Relaxed structures from a DFT study of interstitial O near the interface of amorphous HfO2 on amorphous InGaZnO4

They can include metastable forms and reference structures, such as a clean host or a free molecule. Learned potentials proposed many of the starting structures, and made any amorphous part.

A periodic cell (Ga20Hf40In20O161Zn20, charge -1, net moment 1 μB), relaxed in r2SCAN:
261
Lattice="11 0 0 0 11 0 0 0 26.3517" pbc="T T T"
O 5.91 8.397 0.034
O 7.839 0.807 0.126
In 1.592 9.132 0.192
O 4.233 5.696 0.36
O 4.821 0.232 0.478
O 3.369 8.218 0.664
O 0.124 7.682 0.948
In 9.553 2.089 0.967
Ga 1.107 4.119 0.979
Zn 5.173 2.122 1.069
O 7.575 9.505 1.452
O 6.995 5.372 1.647
Zn 6.982 7.468 1.659
In 4.839 9.489 1.74
O 10.764 5.17 1.776
Ga 8.896 5.353 1.764
O 0.735 10.138 1.824
In 1.892 0.906 1.922
In 9.678 9.424 1.889
Zn 7.27 0.459 2.01
O 0.673 2.603 2.081
O 2.106 5.148 2.21
In 3.652 6.511 2.246
O 3.619 2.08 2.277
O 8.823 7.219 2.357
O 6.516 2.287 2.48
O 9.225 0.669 2.606
O 9.035 3.579 2.636
Ga 0.602 6.648 2.568
O 5.329 7.683 2.777
O 3.232 10.35 2.824
Zn 6.25 4.152 2.994
O 1.97 7.774 3
Zn 3.019 3.624 3.183
O 5.89 10.721 3.332
O 4.579 4.82 3.633
Ga 1.616 9.515 3.565
Zn 4.301 0.829 3.7
In 0.002 3.997 3.77
Zn 8.089 2.39 3.901
O 10.277 9.214 3.939
O 1.226 0.482 4.063
O 10.777 6.098 4.182
In 10.186 0.326 4.542
In 9.138 7.426 4.545
O 7.571 5.897 4.62
O 1.913 3.842 4.769
In 5.751 7.085 4.761
Ga 6.852 10.288 4.83
O 3.621 6.799 4.982
O 7.273 8.555 4.957
O 10.179 2.637 5.139
O 8.16 0.632 5.202
O 6.772 3.187 5.159
O 3.755 1.606 5.377
O 2.005 9.356 5.437
In 3.544 4.812 5.654
Ga 7.184 4.758 5.998
In 1.99 0.596 6.057
Zn 5.404 2.102 6.096
Ga 2.954 7.979 6.18
O 5.984 0.034 6.31
O 5.553 5.544 6.437
O 10.94 10.763 6.475
O 9.784 7.586 6.597
O 4.714 8.454 6.736
Zn 0.32 8.793 6.741
Ga 10.65 3.075 6.868
Ga 7.742 0.971 7.052
O 0.011 4.766 7.508
O 8.277 4.907 7.485
O 1.77 7.439 7.46
Ga 4.844 10.137 7.46
O 0.992 1.94 7.587
Ga 9.711 6.115 7.631
O 9.192 2.187 7.721
O 3.18 4.485 7.682
O 3.107 10.721 7.686
O 6.462 2.197 7.755
Zn 5.542 6.988 7.753
O 8.458 10.624 8.087
Zn 1.663 5.638 8.193
In 10.4 0.442 8.427
O 7.181 7.321 8.705
O 0.539 9.58 8.822
In 7.852 3.421 8.97
O 5.72 10.398 9.036
Zn 2.042 2.378 9.107
Ga 2.32 10.027 9.243
Ga 4.262 4.541 9.257
O 4.503 6.43 9.296
In 7.559 9.236 9.289
Zn 5.567 1.4 9.446
O 10.22 6.705 9.384
O 3.971 2.699 9.52
O 3.609 8.909 9.919
O 6.131 4.483 10.029
Ga 10.842 8.388 10.065
O 2.301 5.523 10.181
O 2.144 0.515 10.265
O 10.108 0.999 10.403
O 7.226 1.948 10.37
In 6.352 6.616 10.55
Ga 3.121 7.196 10.556
O 8.948 4.004 10.714
O 9.248 9.118 10.672
Ga 9.588 5.729 10.833
O 1.395 2.842 10.922
Ga 4.883 9.889 10.996
O 1.345 8.053 11.08
O 6.456 8.824 11.115
O 5.062 0.696 11.259
In 8.403 0.656 11.46
In 3.418 1.896 11.497
Zn 0.657 0.743 11.551
Zn 6.875 3.382 11.745
Ga 1.689 4.497 11.676
O 8.168 6.518 11.658
O 4.565 6.792 11.881
O 10.937 5.263 11.993
O 3.518 3.97 12.105
In 9.873 3.366 12.623
O 4.126 9.434 12.646
O 0.258 10.122 12.623
In 8.612 8.513 12.657
Ga 4.524 5.242 12.846
O 8.086 2.215 12.98
Ga 1.031 8.48 12.952
O 6.205 4.513 13.204
Zn 5.491 8.267 13.239
O 8.185 10.574 13.186
O 10.998 1.762 13.262
O 2.891 1.159 13.354
O 1.953 6.83 13.394
O 10.397 7.609 13.488
O 1.277 4.115 13.62
Zn 7.649 5.837 13.819
O 7.155 7.665 13.822
O 9.337 4.788 14.136
Zn 3.418 10.424 14.096
Zn 10.495 10.936 14.141
Hf 0.207 5.843 14.235
Hf 1.686 2.313 14.429
O 4.221 5.623 14.637
O 1.906 9.049 14.669
Hf 7.74 1.08 14.778
Hf 3.023 7.292 15.105
O 4.749 8.35 15.125
O 6.022 2.342 15.227
Hf 5.405 4.211 15.493
O 9.274 0.125 15.618
O 0.884 0.591 15.558
O 6.295 10.925 15.73
O 8.851 2.555 15.77
O 3.441 2.874 15.784
O 1.694 5.89 15.788
O 7.078 5.311 15.878
O 3.511 10.867 16.001
O 0.786 3.037 16.06
O 10.289 5.995 16.163
Hf 8.998 4.467 16.39
O 7.695 8.337 16.499
Hf 5.917 9.087 16.543
Hf 4.812 1.261 16.578
Hf 1.429 9.937 16.623
Hf 10.4 1.583 16.933
O 10.981 8.428 16.878
O 2.572 7.984 17.028
O 5.202 4.283 17.441
Hf 2.16 3.317 17.487
Hf 0.835 6.697 17.452
O 10.31 3.687 17.764
O 5.174 7.51 17.763
Hf 9.121 8.887 17.755
O 10.617 10.682 17.829
O 6.145 1.564 18.119
Hf 6.581 6.068 18.081
O 7.986 4.527 18.171
O 3.666 2.125 18.275
O 5.103 10.022 18.268
O 2.363 10.234 18.318
O 1.198 1.833 18.402
O 9.12 1.658 18.528
O 2.028 5.098 18.477
O 7.977 10.271 18.538
O 8.103 7.28 18.826
Hf 3.626 8.53 18.899
O 10.598 6.172 19.039
Hf 5.49 3.216 19.27
O 1.692 7.718 19.439
Hf 9.327 3.5 19.503
Hf 6.33 0.05 19.61
Hf 2.662 0.787 19.645
O 5.711 5.39 19.658
Hf 9.687 0.178 19.757
O 10.016 8.919 19.797
O 7.247 3.021 20.301
Hf 1.164 5.605 20.286
O 4.839 1.304 20.407
O 0.68 0.082 20.513
Hf 9.245 6.949 20.481
O 3.127 9.899 20.543
O 0.321 3.87 20.589
O 4.211 7.538 20.552
O 4.226 3.739 20.765
Hf 0.945 9.051 20.842
O 7.967 0.152 20.89
O 9.784 1.93 20.914
O 8.867 5 20.906
O 5.947 9.681 21.114
O 2.379 1.934 21.328
Hf 4.486 5.686 21.483
O 0.099 7.053 21.53
O 8.006 7.76 21.844
Hf 0.479 2.175 21.881
O 2.38 5.801 21.864
Hf 7.584 3.832 22.16
O 6.327 5.367 22.155
Hf 4.286 9.147 22.246
Hf 4.223 2.278 22.332
Hf 7.807 9.743 22.301
O 2.108 8.599 22.422
O 9.967 9.712 22.413
O 4.233 0.147 22.837
O 6.22 2.447 23.021
O 4.786 7.228 23.051
O 4.098 4.224 23.2
Hf 1.454 6.926 23.34
O 0.706 0.746 23.415
Hf 6.917 6.882 23.446
O 8.772 2.76 23.478
O 0.421 3.348 23.542
O 8.301 5.308 23.573
O 6.411 9.046 23.632
O 8.327 10.929 24.022
O 3.221 2.013 24.23
O 10.86 6.088 24.311
Hf 10.396 10.436 24.265
O 3.684 9.18 24.51
Hf 9.701 4.294 24.602
Hf 7.344 1.851 24.735
O 2.777 6.242 24.651
O 0.573 8.655 24.68
O 8.221 7.892 24.78
Hf 3.915 0.132 24.864
O 5.891 5.912 24.934
O 5.954 0.209 24.972
Hf 1.172 2.065 25.013
Hf 3.96 4.296 25.177
Hf 4.395 7.365 25.345
Hf 9.978 7.381 25.613
O 10.592 0.97 25.714
Hf 7.404 9.693 25.651
O 5.548 3.086 25.77
O 8.236 3.315 25.875
O 9.537 9.497 26.04
O 2.172 0.296 26.064
O 10.878 3.435 26.069
O 2.38 3.473 26.125
Zn 6.833 4.739 26.176
O 9.073 5.694 26.213

A periodic cell (Ga20Hf40In20O161Zn20, charge +1, net moment 1 μB), relaxed in HSE06:
261
Lattice="11 0 0 0 11 0 0 0 26.3517" pbc="T T T"
O 7.842 1.012 0.032
O 6.046 8.368 0.137
In 1.721 9.372 0.23
O 5.199 0.062 0.439
Ga 0.946 4.384 0.715
O 4.423 4.795 0.742
O 3.412 8.321 0.671
In 9.44 2.207 0.838
O 10.44 5.675 0.939
O 4.451 6.081 0.854
Zn 5.264 2.009 0.993
O 0.174 8.059 1.099
O 7.667 9.767 1.528
O 7.202 5.481 1.739
Zn 6.994 7.599 1.708
In 4.794 9.587 1.801
O 0.748 10.377 1.826
In 1.914 1.087 1.921
O 1.926 5.507 1.929
In 9.72 9.619 1.865
O 0.949 2.97 2.044
Zn 7.271 0.597 2.051
O 3.708 2.145 2.214
O 6.678 2.478 2.29
Ga 9.013 5.552 2.301
Ga 0.592 6.781 2.379
O 8.821 7.496 2.376
O 9.255 0.916 2.626
O 9.282 3.693 2.624
In 3.524 6.779 2.758
Zn 2.974 3.803 2.866
Zn 6.178 4.231 2.922
O 5.362 7.861 2.907
O 3.18 10.446 2.853
O 1.809 7.888 3.217
O 5.867 10.9 3.381
O 4.512 4.904 3.555
O 10.48 5.947 3.649
Ga 1.534 9.699 3.61
Zn 4.222 0.93 3.737
Zn 8.158 2.499 3.806
In 0.144 3.892 3.811
O 10.357 9.39 3.928
O 1.224 0.665 4.111
In 9.19 7.664 4.546
In 10.196 0.459 4.615
O 2.032 4.121 4.57
O 7.712 6.069 4.591
Ga 6.866 10.451 4.829
O 3.695 6.889 4.95
In 5.888 7.294 4.859
O 6.784 3.336 5.002
O 7.379 8.746 5.008
O 8.183 0.752 5.231
O 10.246 2.684 5.207
O 3.751 1.737 5.416
O 2.072 9.487 5.453
In 3.678 4.839 5.583
Ga 7.282 4.854 5.902
In 2.032 0.65 6.114
Zn 5.459 2.185 6.059
Ga 3.013 8.082 6.145
O 5.989 0.124 6.315
O 5.661 5.677 6.318
O 9.958 7.536 6.49
O 10.968 10.786 6.506
O 4.793 8.495 6.695
Zn 0.409 8.836 6.802
Ga 10.66 3.079 6.963
Ga 7.76 1.009 7.098
O 0.095 4.792 7.442
O 8.348 4.915 7.408
O 1.863 7.457 7.401
Ga 4.902 10.175 7.462
O 1.025 1.95 7.611
O 3.326 4.541 7.587
Ga 9.781 6.114 7.598
O 6.496 2.283 7.694
O 3.155 10.709 7.705
O 9.218 2.194 7.778
Zn 5.546 6.987 7.775
Zn 1.768 5.635 8.106
O 8.465 10.617 8.072
In 10.402 0.405 8.447
O 7.19 7.31 8.709
O 0.605 9.545 8.843
In 7.812 3.481 8.937
O 5.766 10.43 9.029
Zn 2.041 2.274 9.182
Ga 4.215 4.546 9.29
O 4.515 6.451 9.292
O 10.253 6.68 9.345
In 7.566 9.22 9.274
Ga 2.389 10.005 9.263
Zn 5.513 1.401 9.461
O 3.949 2.695 9.56
O 6.116 4.5 10.016
O 3.642 8.913 10.023
O 2.41 5.404 10.125
Ga 10.902 8.341 10.077
O 2.16 0.477 10.282
O 7.189 1.97 10.284
O 10.104 0.915 10.406
O 9.005 3.976 10.623
In 6.337 6.619 10.569
Ga 3.159 7.148 10.568
O 9.278 9.032 10.602
Ga 9.626 5.699 10.797
O 1.365 2.759 10.96
O 1.393 7.903 11.079
O 6.488 8.793 11.091
Ga 4.916 9.846 11.125
O 5.042 0.671 11.304
In 8.338 0.694 11.379
Zn 0.657 0.606 11.565
In 3.391 1.848 11.581
Ga 1.708 4.413 11.645
O 8.179 6.448 11.625
Zn 6.799 3.376 11.704
O 10.999 5.21 11.913
O 4.553 6.745 11.891
O 3.494 3.92 12.159
In 9.872 3.25 12.48
In 8.587 8.458 12.542
O 0.294 9.947 12.575
O 4.241 9.418 12.8
O 7.94 2.181 12.9
Ga 4.469 5.227 12.893
Ga 1.046 8.317 12.966
O 8.103 10.519 13.016
O 10.772 1.562 13.192
O 6.196 4.542 13.162
O 2.634 1.014 13.317
O 10.384 7.481 13.361
O 2.007 6.691 13.454
Zn 5.529 8.266 13.509
O 1.158 3.912 13.595
Zn 7.769 5.818 13.738
O 7.239 7.652 13.844
O 9.387 4.61 14.001
Zn 10.271 10.723 13.952
Hf 0.224 5.724 14.135
Zn 3.257 10.318 14.146
Hf 1.422 2.114 14.46
Hf 7.432 0.968 14.631
O 4.261 5.506 14.72
O 1.843 8.84 14.751
O 5.666 2.252 15.064
Hf 2.989 7.122 15.269
O 4.714 8.196 15.335
Hf 5.684 4.231 15.382
O 8.97 10.886 15.398
O 0.665 0.303 15.524
O 8.444 2.353 15.73
O 7.35 5.204 15.698
O 6.094 10.817 15.713
O 2.875 2.608 15.831
O 1.648 5.651 15.831
O 0.1 2.782 15.935
O 10.208 6.002 15.924
O 3.346 10.725 16.054
Hf 9.194 4.261 16.203
Hf 4.521 1.249 16.5
Hf 10.01 1.147 16.586
Hf 1.304 9.71 16.702
Hf 5.844 9.026 16.776
O 7.516 8.022 16.951
O 2.404 7.832 17.141
O 10.812 8.238 17.148
O 5.39 4.274 17.318
Hf 1.765 3.33 17.465
Hf 0.607 6.386 17.454
O 10.883 4.317 17.658
O 10.463 10.578 17.834
O 5.096 7.392 17.912
O 5.849 1.439 18.018
O 8.317 4.606 17.977
Hf 6.767 6.103 18.129
Hf 9.051 8.728 18.149
O 3.474 2.251 18.231
O 9.339 1.969 18.315
O 2.256 10.214 18.344
O 5.098 9.896 18.52
O 1.036 1.93 18.616
O 2.1 5.123 18.553
O 7.958 10.373 18.571
Hf 3.539 8.472 19
Hf 5.23 3.192 19.094
O 8.131 7.158 19.208
Hf 9.825 3.778 19.315
O 10.593 6.085 19.345
Hf 9.653 0.406 19.644
Hf 2.537 0.807 19.634
Hf 6.31 0.22 19.727
O 5.865 5.269 19.689
O 1.67 7.731 19.698
O 9.984 8.866 19.994
O 6.831 2.474 20.142
O 4.542 1.232 20.336
Hf 1.383 5.729 20.382
O 0.494 0.137 20.606
O 8.652 4.767 20.584
O 2.968 9.89 20.617
O 4.136 3.812 20.687
O 0.437 3.988 20.723
O 4.271 7.579 20.658
O 9.68 2.183 20.772
O 8.098 0.134 20.925
Hf 9.264 6.692 20.928
Hf 0.8 9.081 21.048
O 2.254 1.958 21.334
O 5.973 9.902 21.439
Hf 4.689 5.683 21.506
Hf 7.509 3.512 21.715
O 0.182 6.984 21.778
Hf 0.376 2.194 21.858
O 7.874 7.791 21.885
O 2.564 5.899 21.995
Hf 4.12 2.273 22.196
Hf 4.173 9.212 22.231
O 6.496 5.184 22.294
Hf 7.875 9.756 22.4
O 2.092 8.63 22.615
O 10.056 9.518 22.573
O 4.006 0.218 22.82
O 6.14 2.364 22.82
O 8.94 5.66 22.913
O 4.165 4.241 23.058
O 5.078 7.365 23.118
O 8.653 2.911 23.266
O 0.61 0.8 23.451
O 0.348 3.364 23.52
Hf 1.574 6.904 23.466
Hf 7.207 6.698 23.561
O 8.506 0.09 23.987
O 7.232 8.713 24.128
O 3.238 2.163 24.207
Hf 9.692 4.393 24.331
Hf 10.385 10.406 24.353
O 6.129 0.214 24.505
O 3.968 9.299 24.489
Hf 7.256 1.946 24.552
O 0.095 6.015 24.602
Hf 4.144 0.294 24.838
O 3.002 6.27 24.801
O 0.622 8.634 24.892
Hf 1.16 2.063 25.011
Hf 4.021 4.127 24.967
O 5.787 5.765 25.001
O 8.464 6.326 25.309
Hf 4.556 7.497 25.277
O 5.499 2.796 25.561
O 8.232 3.554 25.637
Hf 7.261 9.988 25.784
O 10.74 0.84 25.895
O 2.256 3.689 25.931
Hf 10.162 7.298 25.852
O 9.287 9.239 25.864
O 10.75 3.384 25.982
O 2.381 0.441 26.085
Zn 7.103 5.012 26.227

A periodic cell (Ga20Hf40In20O161Zn20), relaxed in HSE06:
261
Lattice="11 0 0 0 11 0 0 0 26.3517" pbc="T T T"
O 7.858 1.023 0.032
O 6.076 8.4 0.114
In 1.752 9.371 0.218
O 5.231 0.049 0.453
Ga 0.886 4.371 0.724
O 4.83 4.67 0.653
O 3.43 8.307 0.713
O 4.481 6.062 0.752
In 9.466 2.179 0.867
O 10.424 5.67 0.947
Zn 5.217 1.98 0.995
O 0.218 8.032 1.093
O 7.68 9.774 1.539
O 7.269 5.57 1.701
Zn 7.023 7.627 1.686
In 4.812 9.597 1.824
O 0.755 10.352 1.822
In 1.896 1.077 1.928
O 1.898 5.444 1.944
In 9.733 9.599 1.876
O 0.851 2.92 2.02
Zn 7.272 0.606 2.05
O 3.675 2.148 2.227
O 6.633 2.498 2.277
Ga 9.026 5.568 2.331
Ga 0.617 6.774 2.401
O 8.859 7.529 2.403
Zn 5.994 4.311 2.478
O 9.244 0.91 2.628
O 9.255 3.7 2.647
In 3.572 6.755 2.572
Zn 2.959 3.821 2.846
O 5.394 7.865 2.88
O 3.187 10.45 2.86
O 1.863 7.867 3.198
O 5.874 10.919 3.392
O 4.512 4.907 3.504
Ga 1.541 9.675 3.604
Zn 4.215 0.938 3.75
O 10.499 5.94 3.662
Zn 8.033 2.596 3.772
In 0.136 3.872 3.815
O 10.384 9.387 3.943
O 1.219 0.655 4.107
In 10.185 0.476 4.606
O 2.035 4.078 4.568
O 7.747 6.044 4.596
In 9.192 7.671 4.563
In 5.892 7.242 4.807
Ga 6.861 10.43 4.839
O 3.716 6.878 4.896
O 7.36 8.718 5.01
O 10.273 2.668 5.226
O 6.837 3.23 5.17
O 8.19 0.697 5.253
O 3.743 1.715 5.439
O 2.072 9.473 5.448
In 3.689 4.844 5.539
Ga 7.289 4.829 5.898
In 2.021 0.639 6.111
Zn 5.44 2.16 6.11
Ga 3.022 8.052 6.098
O 5.981 0.099 6.329
O 5.666 5.66 6.298
O 9.959 7.536 6.505
O 10.971 10.78 6.508
O 4.779 8.48 6.697
Zn 0.425 8.829 6.789
Ga 10.659 3.071 6.975
Ga 7.755 1 7.093
O 8.339 4.917 7.429
O 1.87 7.436 7.364
O 0.091 4.785 7.451
Ga 4.89 10.152 7.469
O 1.017 1.938 7.63
O 3.341 4.532 7.558
Ga 9.774 6.107 7.604
O 3.149 10.709 7.713
O 6.473 2.224 7.764
O 9.208 2.189 7.784
Zn 5.548 6.977 7.75
Zn 1.78 5.621 8.069
O 8.458 10.617 8.095
In 10.399 0.395 8.443
O 7.182 7.305 8.708
O 0.607 9.532 8.845
In 7.806 3.465 8.942
O 5.747 10.398 9.047
Zn 2.041 2.264 9.188
Ga 4.218 4.539 9.266
O 4.514 6.443 9.276
In 7.562 9.212 9.277
Ga 2.386 10.001 9.264
O 10.245 6.675 9.351
Zn 5.521 1.386 9.466
O 3.943 2.694 9.567
O 6.114 4.493 10.011
O 3.631 8.902 10.028
O 2.407 5.394 10.111
Ga 10.9 8.331 10.076
O 2.164 0.468 10.292
O 7.19 1.968 10.318
O 10.109 0.905 10.407
O 9.01 3.965 10.629
In 6.331 6.609 10.56
Ga 3.156 7.134 10.554
O 9.278 9.026 10.608
Ga 9.624 5.691 10.798
O 1.359 2.752 10.966
O 1.388 7.89 11.081
O 6.49 8.78 11.101
Ga 4.916 9.836 11.116
O 5.038 0.663 11.305
In 8.35 0.687 11.389
Zn 0.66 0.604 11.568
In 3.393 1.847 11.583
Ga 1.706 4.411 11.635
O 8.174 6.436 11.624
Zn 6.798 3.366 11.715
O 0.003 5.213 11.913
O 4.546 6.735 11.88
O 3.482 3.918 12.171
In 9.88 3.247 12.485
In 8.581 8.449 12.541
O 0.301 9.947 12.581
O 4.245 9.418 12.801
O 7.95 2.175 12.917
Ga 4.463 5.227 12.893
Ga 1.048 8.315 12.965
O 8.108 10.511 13.025
O 10.777 1.558 13.196
O 6.187 4.535 13.159
O 2.645 1.018 13.326
O 10.384 7.481 13.361
O 2.008 6.694 13.46
Zn 5.534 8.272 13.517
O 1.151 3.911 13.599
Zn 7.763 5.808 13.729
O 7.237 7.643 13.845
O 9.389 4.611 13.999
Zn 10.277 10.72 13.959
Hf 0.227 5.725 14.137
Zn 3.263 10.319 14.152
Hf 1.427 2.115 14.465
Hf 7.437 0.971 14.641
O 4.262 5.517 14.72
O 1.846 8.846 14.754
O 5.667 2.258 15.073
Hf 2.989 7.132 15.277
O 4.714 8.205 15.342
Hf 5.678 4.237 15.391
O 8.977 10.892 15.403
O 0.672 0.31 15.528
O 8.446 2.356 15.737
O 7.349 5.199 15.685
O 6.094 10.825 15.721
O 2.878 2.618 15.836
O 1.649 5.656 15.835
O 0.103 2.789 15.936
O 10.207 6.008 15.922
O 3.35 10.732 16.06
Hf 9.191 4.268 16.203
Hf 4.521 1.259 16.511
Hf 10.016 1.156 16.591
Hf 1.308 9.718 16.714
Hf 5.84 9.037 16.79
O 7.513 8.039 16.947
O 2.402 7.841 17.146
O 10.81 8.247 17.145
O 5.385 4.28 17.325
Hf 1.762 3.341 17.47
Hf 0.603 6.396 17.457
O 10.879 4.326 17.659
O 10.469 10.587 17.831
O 5.096 7.404 17.923
O 5.841 1.452 18.027
O 8.312 4.614 17.971
Hf 6.758 6.109 18.148
Hf 9.047 8.741 18.148
O 3.467 2.269 18.242
O 9.337 1.973 18.315
O 2.257 10.23 18.353
O 5.099 9.91 18.533
O 1.031 1.94 18.615
O 2.096 5.135 18.556
O 7.955 10.384 18.572
Hf 3.541 8.488 19.026
Hf 5.217 3.205 19.117
O 8.13 7.169 19.204
Hf 9.823 3.78 19.316
O 10.591 6.106 19.338
Hf 9.659 0.407 19.648
Hf 6.305 0.239 19.744
Hf 2.537 0.82 19.654
O 5.854 5.278 19.695
O 1.668 7.749 19.704
O 9.985 8.902 19.984
O 6.831 2.49 20.138
O 4.539 1.259 20.349
Hf 1.379 5.749 20.387
O 0.503 0.149 20.607
O 8.645 4.773 20.569
O 2.976 9.912 20.631
O 4.137 3.834 20.723
O 0.428 4.008 20.721
O 4.262 7.584 20.669
O 9.689 2.188 20.766
O 8.099 0.152 20.923
Hf 9.26 6.697 20.929
Hf 0.794 9.097 21.061
O 2.248 1.983 21.34
O 5.97 9.925 21.451
Hf 4.676 5.706 21.551
Hf 7.498 3.533 21.718
O 0.177 6.999 21.769
Hf 0.369 2.217 21.87
O 7.877 7.819 21.856
O 2.555 5.899 22.002
Hf 4.104 2.314 22.234
O 6.499 5.206 22.282
Hf 4.169 9.237 22.281
Hf 7.874 9.772 22.401
O 2.096 8.643 22.619
O 10.076 9.524 22.567
O 6.141 2.364 22.806
O 4.015 0.248 22.85
O 8.939 5.672 22.885
O 4.187 4.254 23.126
O 5.077 7.412 23.112
O 8.652 2.919 23.251
O 0.6 0.81 23.447
O 0.329 3.379 23.526
Hf 1.569 6.916 23.48
Hf 7.215 6.724 23.557
O 8.536 0.114 23.976
O 7.302 8.719 24.124
O 3.162 2.184 24.199
Hf 9.643 4.414 24.341
Hf 10.395 10.407 24.356
O 6.161 0.165 24.483
Hf 7.253 1.93 24.54
O 3.966 9.325 24.543
O 0.091 6.012 24.602
O 2.984 6.279 24.774
Hf 4.176 0.349 24.864
O 5.83 5.838 24.921
O 0.637 8.627 24.89
Hf 1.143 2.075 25.005
Hf 3.991 4.132 25.058
O 8.493 6.314 25.284
Hf 4.561 7.467 25.33
O 5.384 2.601 25.492
O 8.137 3.577 25.596
Hf 7.278 9.985 25.789
O 10.759 0.824 25.904
Hf 10.175 7.294 25.858
O 9.309 9.239 25.878
O 10.687 3.381 25.97
O 2.212 3.695 25.957
O 2.4 0.448 26.107
Zn 7.03 5.043 26.214
